Computed values

(001)-oriented tetragonal AuAl surface (P4/nmm, #129), slab thickness = 10.5 Å by TASK (remark: doubtful) -> mean density of states in a window of roughly ±0.2 eV centred on E$_F$ 0.216 states/eV per atom
(100)-oriented tetragonal SrPtAgGa$_2$ surface (P4/nmm, #129), slab thickness = 4.4 Å by r2SCAN-L -> mean density of states in a window of roughly ±0.2 eV centred on E$_F$ 0.546 states/eV per atom
(100)-oriented tetragonal SrRh$_2$Ga$_2$ surface (P4/nmm, #129), slab thickness = 6.5 Å by HLE17 -> mean density of states in a window of roughly ±0.2 eV centred on E$_F$ 0.488 states/eV per atom
(10$\bar{1}$0)-oriented trigonal TiNbNi$_2$Zn$_2$ surface (P$\bar{3}$m1, #164), slab thickness = 14.7 Å by r2SCAN+rVV10 -> mean density of states in a window of roughly ±0.2 eV centred on E$_F$ 0.681 states/eV per atom